First-principles data

Task: estimate the DFT-r2SCAN result for an O atom (bonded to 1 Ga and 2 Zn; 3.48 Å from the defect) at an O vacancy holding two H (charge 0; as two H on metals; the missing O was bonded to 1 In, 2 Ga and 1 Zn; nearest metals Zn at 1.9 Å, Ga at 2.0 Å, In at 2.2 Å, Ga at 3.0 Å and Ga at 3.2 Å) in a-InGaZnO (In:Ga:Zn = 1:2:1) (remark: not checked against measurements; a learned potential made the glass; includes a lasting rearrangement of the glass; with the core hole its sign may differ).
Answer: initial-state contribution to the O 1s binding energy shift from the average over O atoms in the defect-free film -0.44 eV and O 1s BE shift (initial state only, same atom, defective minus pristine) -0.08 eV

Task: estimate the LAK on r2SCAN geometries result for an O atom (bonded to 2 In and 1 Ga at 1.82 to 2.20 Å) in amorphous InGaZnO$_4$ cooled from the melt at 270 K/ps (defect-free, quenched sample 4) (remark: such values missed their lab check; a learned potential made the glass; the sign means little, as η is near 1).
Answer: C_Q(¹⁷O) 4.70 MHz

Task: estimate the r2SCAN + T-matrix and Boltzmann transport result for the Cd$_{Mg}$ defect in rock-salt magnesium oxide (neutral) (remark: this method missed its lab check).
Answer: phonon thermal conductivity at 300 K and a defect density of 1 × 10¹⁷ cm⁻³ 53.7 W m⁻¹ K⁻¹, κ$_L$ at 300 K with 1 × 10¹⁸ defects/cm³ 53.5 W m⁻¹ K⁻¹, lattice heat conductivity for 1 × 10¹⁹ defects per cubic centimeter at 300 K 51.3 W m⁻¹ K⁻¹, κ$_{latt}$(300 K) at a defect concentration of 1×10²⁰ cm⁻³ 40.8 W m⁻¹ K⁻¹ and κ$_L$ at 300 K with 1 × 10²¹ defects/cm³ 19.2 W m⁻¹ K⁻¹

Task: estimate the DFT-r2SCAN result for an O atom (bonded to 1 In and 2 Ga; 2.85 Å from the defect) at an O vacancy (charge +2; the missing O was bonded to 2 In and 2 Ga; nearest metals In at 2.2 Å, Ga at 2.2 Å, Ga at 2.3 Å, In at 2.4 Å and In at 3.0 Å) in amorphous In-Ga-Zn oxide (In:Ga:Zn = 3:2:1) (remark: such values missed their lab check; a learned potential made the glass; includes a lasting rearrangement of the glass).
Answer: C_Q(¹⁷O) 4.41 MHz and EFG asymmetry parameter η 0.86

Q: What does rev-vdW-DF2 give for the surface reaction Si$_2$H$_6$* + Br* → SiH$_3$SiH$_2$* + HBr* on the Si-terminated (111) surface of C54 TiSi$_2$ (remark: this method missed its lab check)?
A: The activation barrier from reactants adsorbed at infinite separation is 1.05 eV.

Q: What does transition-state theory on HSE06-D3(BJ)//r2SCAN+rVV10 give for TiCl4 adsorbed on a full inhibitor layer of bis(dimethylamino)dimethylsilane (bound by SiMe2(NMe2)2 + H* → SiC4H12N* + C2H7N; 2.0 per nm²) on a-TiO$_2$ with an OH site density of 4.1 sites/nm² (1.46 nm² cell) (remark: not checked against measurements; one patch of a glass that a learned potential made; with estimated vibrations)?
A: The k$_B$ T² d ln k$_{des}$/dT for molecular desorption at 250 °C is 0.65 eV, the lg(k$_{des}$/s⁻¹), molecular desorption, T = 150 °C is 8.4, the lg(k$_{des}$/s⁻¹), molecular desorption, T = 250 °C is 9.9 and the lg(k$_{des}$/s⁻¹), molecular desorption, T = 350 °C is 10.9.

Task: estimate the TASK on r2SCAN geometries result for crystalline germanium (Fd-3m) with 3.4×10²⁰ cm⁻³ of bismuth impurities occupying 0.781% of the lattice sites (periodic array of neutral dopants, at the undoped r2SCAN lattice, no spin-orbit coupling, conduction band edge taken at L) (remark: the same calculation in HSE06 missed its lab check; the sampled k-points may miss some valleys).
Answer: Fermi level position above the VBM 1.026 eV, blue shift of the absorption edge 0.341 eV, electron optical effective mass 0.157 m_e and unscreened plasma frequency 1.73 eV

Q: What does HSE06 ΔSCF on r2SCAN+rVV10 geometries give for a C atom (in C10H31N5Ta; bonded to 3 H and N; one of 10 alike) of reacted Ta(NMe2)5 (turned into C10H31N5Ta (with H from the slab, on O)) on α-cristobalite SiO$_2$(101) surface with 4.9 single silanol groups per nm² (coverage 0.61 per nm²) (remark: its lab check passed, but had no case like this; other products may be lower)?
A: The binding energy E$_b$ of the carbon 1s level with respect to the vacuum level of the surface without adsorbates (calibrated to one measured line) is 290.91 eV.

Q: What does RPBE//rev-vdW-DF2 give for the reaction CCO* → CO* + C* on Pt(111)?
A: The E$_{TS}$ − E$_{IS}$, with the adsorbed reactant as initial state is 0.92 eV.

Q: What does r2SCAN-D4//PBE0-D3(BJ) give for the gas-phase reaction Al(NEtMe)3 + H2S → Al(NEtMe)2(SH) + HNEtMe (remark: not checked against measurements; the reactants first form a complex; the barrier from the reactants' complex may be much higher)?
A: The one-step activation enthalpy at 298 K relative to the separated reactants is -27.4 kJ/mol.

Q: What does transition-state theory on rev-vdW-DF2//r2SCAN+rVV10 give for the reaction BuPO3H2 → O2P(OH)Bu* + H* (by O-H scission; BuPO3H2 = butylphosphonic acid) on OH-covered wurtzite CoO(0001) (5.7 bridging OH/nm²) as a model for the native oxide on Co (1.40 nm² cell, gas at 10 Pa) (remark: this method missed its lab check on sticking probabilities; an upper limit; no saddle was found; this method nearly closes the oxide's gap)?
A: The log10 of the reactive uptake coefficient at 250 °C is 0.0.

Q: What does ωB97M-V/SMD//B3LYP-D4 give for HF$_2$⁻-induced splitting of Sn(OH)$_3$-OSn(OH)$_3$ (SnO$_2$ model cluster) at its Sn–O bond under aqueous conditions (1 further explicit water, etchant at 1 mol/L, a path on which the metal first binds the new group) (remark: this method missed its lab check; the metal has fewer neighbors than in many solids, so may react far more easily than its film; the metal may hold too few waters; with so few waters the separated reactants lie too high, so the etchant seems too reactive; ωB97M-V's barriers on metals are below measured ones; forms with a further bridge, which can be much lower, were left out)?
A: The gas-phase electronic energy component of the Gibbs free energy of activation at 25 °C is 34.8 kJ/mol, the implicit solvation contribution to the free energy barrier at 25 °C is 12.2 kJ/mol, the zero-point component ΔE$_{ZPE}$ of the Gibbs activation energy at 25 °C is -2.1 kJ/mol, the thermal enthalpy contribution to the Gibbs free energy of activation at 25 °C is -0.7 kJ/mol and the entropic contribution (−TΔS‡) to the Gibbs free energy of activation at 25 °C is 0.8 kJ/mol.

Q: What does r2SCAN+rVV10 give for Si$_{0.5}$Ge$_{0.5}$(100)-(2×1) with H-capped dimers (one H per dimer atom) and adsorbed HCOOH (coverage 0.82 per nm², intact) (remark: one random arrangement of the alloy; at best metastable, as a reacted form is lower in r2SCAN+rVV10)?
A: The d$_{min}$(H_ads···H_surf), nonbonded is 1.76 Å, the largest change in carbon-oxygen bond length on adsorption is -0.013 Å, the largest change in oxygen-hydrogen bond length on adsorption is 0.008 Å and the largest change in carbon-hydrogen bond length on adsorption is 0.000 Å.

Q: What does PBEsol on rescaled r2SCAN geometries (VASP) give for substitutional In on the Ge site at the (111) intrinsic stacking fault in germanium (Ge) [Fd$\bar{3}$m] (charge 0, with its carrier, as in a heavily doped crystal, relative to its site in the bulk) (remark: not checked against measurements)?
A: The segregation energy in a hexagonally stacked layer 0.4 Å from the fault centre is -0.084 eV and the segregation energy in a hexagonally stacked layer 2.9 Å from the fault centre is -0.061 eV.

Q: What does transition-state theory on HSE06-D3(BJ)//r2SCAN+rVV10 with a ωB97M-V cluster correction give for the etch step (*Si)GeH(OH)2 → *Si(OH) + GeH(OH)(g) (GeH(OH) leaving) on Si(111), with one H on each top Si atom (1.15 nm² cell) (remark: r2SCAN+rVV10 missed its lab check on barriers)?
A: The log₁₀ k at 25 °C (barrier crossing, k in s⁻¹) is -7.7, the log₁₀ k at 250 °C (barrier crossing, k in s⁻¹) is 1.0 and the log₁₀ k at 600 °C (barrier crossing, k in s⁻¹) is 5.6.

Q: What does HSE06 on r2SCAN geometries give for a Ga atom (neighbours O at 1.89, 1.89 and 1.90 Å; H at 1.57 Å; nearest metal Zn at 2.97 Å; 1.57 Å from the defect) at an O vacancy holding two H (charge +2; as one H on metal and a hydroxyl; the missing O was bonded to 3 In and 1 Ga; nearest metals Ga at 1.8 Å, In at 2.3 Å, In at 2.5 Å, In at 2.5 Å and Ga at 3.6 Å) in amorphous In-Ga-Zn oxide (In:Ga:Zn = 2:1:2) (remark: such values missed their lab check; a learned potential made the glass)?
A: The gallium-71 quadrupolar coupling C_Q is -16.1 MHz and the EFG asymmetry parameter η is 0.58.

Task: estimate the ωB97X-D3(BJ) result for gaseous MoH(O)(acac)2(OH) (acac: acetylacetonate).
Answer: net dipole moment 5.21 D

Q: What does PBE0-D3(BJ)//ωB97X-D3(BJ) give for an intermediate of the gas-phase reaction Hf(CH3O)3Cp + cyclo[OSiH2OSiH2] → Hf(OSiH2OSiH2OCH3)(CH3O)2Cp (singlet, with both the old and the new bonds; second reactant: a molecular model of a siloxane ring of two Si; surface modeled: silica) (remark: not checked against measurements)?
A: The enthalpy relative to the separated reactants at 298 K is -107.3 kJ/mol.

Q: What does DFT (LDA) give for antipolar orthorhombic Pbca Hf$_{0.5}$Zr$_{0.5}$O$_2$ with an yttrium cation fraction of 6.25% and a compensating oxygen-vacancy concentration of 1.56% of O sites (clamped to the polar phase's (001) plane at -3% biaxial strain, in its own lowest orientation, one quasi-random Hf15Zr15Y2O63 cell) (remark: not checked against measurements)?
A: The film energy relative to the polar orthorhombic phase (Pca2_1) film is -85.3 meV per formula unit.

Task: estimate the DFT-HSE06 result for vacancy-compensated Ca-doped wurtzite AlN (Ca on 18.8% of cation sites, vacancies on 6.25% of N sites) (stress-free, one quasi-random Al39Ca9N45 cell) (remark: not checked against measurements).
Answer: unit-cell dimension a 3.239 Å and cell parameter c 4.988 Å

Q: What does transition-state theory on optB88-vdW//r2SCAN+rVV10 give for dichlorobis(cyclopentadienyl)hafnium adsorbed on amorphous Si$_3$N$_4$ with surface densities of 4.3 NH$_2$ and 4.3 NH per nm² (1.16 nm² cell, gas at 10 Pa) (remark: not checked against measurements; one patch of a glass that a learned potential made; the reference surface relaxed to a lower form; the slab has a lower form)?
A: The log10 of the fractional coverage of physisorbed or chemisorbed intact molecules in equilibrium with the gas at 250 °C, not counting reactions is -4.4.

Q: What does transition-state theory on r2SCAN+rVV10 give for bis(ethylcyclopentadienyl)ruthenium adsorbed on a full inhibitor layer of pivalic acid (bound by tBuCOOH → C5H9O2* + ½ H2; 3.8 per nm²), less one molecule per cell, on clean Ru(0001) surface (1.57 nm² cell) (remark: not checked against measurements; the inhibitors move aside, over an unknown barrier; with estimated vibrations)?
A: The lg(k$_{des}$/s⁻¹), molecular desorption, T = 150 °C is 11.8.

Task: estimate the r2SCAN+rVV10 result for wurtzite AlN with Zn on 16.7% of the cation sites and Hf on 16.7% of the cation sites ((0001) film at +1% biaxial strain, one quasi-random Al32Zn8Hf8N48 cell).
Answer: mean Born effective charge of aluminum at right angles to the c axis 2.64 e, Z*$_{33}$(Al), mean, with axis 3 along c 2.78 e, mean Born effective charge of zinc at right angles to the c axis 1.86 e, Z*$_{33}$(Zn), mean, with axis 3 along c 1.97 e, mean Born effective charge of hafnium at right angles to the c axis 3.61 e and Z*$_{33}$(Hf), mean, with axis 3 along c 4.18 e

Task: estimate the harmonic transition-state theory on optB88-vdW//rev-vdW-DF2 result for the reaction AlH(EtCp)* → Al(EtCp)* + H* on Al-terminated RuAl(100) (remark: the same calculation in rev-vdW-DF2 missed its lab check on barriers).
Answer: 200 °C forward rate constant, log10(k/s⁻¹) 7.1, 300 °C forward rate constant, log10(k/s⁻¹) 8.2, 400 °C forward rate constant, log10(k/s⁻¹) 9.1 and log10 k$_b$ (s⁻¹ per site, unit coverages) at 300 °C 13.1